Formula & Case & Method & Remark & Potential energy (relative to the slab at rest and the projectile far away) [eV] \\
\hline
bare W(100) & one impact of a neutral 8 eV He atom, incident along the normal, on a line that passes 0.35 Å from W 1.5 Å below the top and 1.87 Å from W 3.1 Å below the top, slab at 0 K, at the moment of the greatest force on the projectile & PBEsol on r²SCAN geometries & not checked against measurements; one trajectory, not a mean & 6.75 \\
free sheet of graphene & one impact of a neutral 35 eV Ar atom, incident along the normal, on a line that passes 1.10 Å from C at the top and 1.11 Å from C at the top, slab at 0 K, at the moment of the greatest force on the projectile & RPBE on r²SCAN geometries & not checked against measurements; one trajectory, not a mean & 17.96 \\
rearranged form of amorphous SiO2 with F & one impact of a neutral 15 eV Ar atom, incident along the normal, aimed at a point 0.1 Å from the highest Si atom, on a line that passes 0.89 Å from F 0.8 Å above the top and 0.10 Å from Si 0.4 Å below the top, slab at 0 K, at the moment of the greatest force on the projectile & r²SCAN+rVV10 on r²SCAN geometries & not checked against measurements; one trajectory, not a mean; a learned potential made the glass & 4.49 \\
clean Pt(111) & one impact of a neutral 4 eV Xe atom, incidence angle 45° from the surface normal, impact parameters 1.34 and 1.03 Å to two top-layer Pt atoms, slab at 0 K, at peak force on the projectile & r²SCAN+rVV10 on r²SCAN geometries & not checked against measurements; one trajectory, not a mean & 1.39 \\